Computed values

At the r²SCAN+D3(BJ) level, ZrTiSe2H2Br2 [R3m] (2 + 2 superlattice) shows an effective mass of electrons of 2.45 m0.
At the HISS level, HfNb$_4$Ti [#12] (2 + 2 superlattice) (remark: doubtful: the cells may differ in a second way, such as a distortion that only some of them made, so their differences needn't come from the stated change) shows an electronic DOS in a window of about ±0.4 eV centered on the Fermi energy of 0.823 states/eV per atom.
At the PBEsol level, CGa$_2$GeTi$_4$ [#164] (1 + 1 superlattice) shows an average volume per atom of 14.7 A^3/atom.
At the optB88-vdW level, AuCuSn [#139] (remark: doubtful: it includes the strain energy of another functional's geometry) shows a formation energy per atom of -0.09 eV/atom.
According to HSE06, K2TaNbO6 [R3m] (2 + 2 superlattice) (remark: doubtful) has a harmonic mean of the directional hole effective masses of 1.635 m0.
At the r²SCAN level, cubic Laves phase LaAl2 [Fd-3m] shows a bulk modulus B$_0$ of 71 GPa. When it is measured, the bulk modulus is 69 GPa.
According to r²SCAN+rVV10, Mn$_2$ReTa$_4$W [#25] has an average volume per atom of 15.3 A^3/atom.
At the vdW-DF3-opt2 level, CaCu$_2$LaSi$_4$ [#38] shows a calculated band gap of 0.00 eV.
At the PET-OMAD-S (machine-learned potential) level, As$_2$PY$_3$ [#139] shows an average volume per atom of 23.2 A^3/atom.
At the PBEsol level, zinc-blende SiGe [F-43m] shows an average volume per atom of 21.2 A^3/atom.
At the r²SCAN level, Al$_2$InSb$_4$Sc [#156] (2 + 2 superlattice) shows an electronic DOS in a window of about ±0.4 eV centered on the Fermi energy of 0.263 states/eV per atom.
According to HSE06, Gd2SbO2 [I4/mmm] has a calculated band gap of 0.00 eV.